trigonal Te (space group P3121), (0001) surface, 6.0 Å film
functional: r²SCAN
ionisation energy: 5.90 eV
experiment: Te (P3121): ionisation energy = 4.9 eV (photoemission threshold)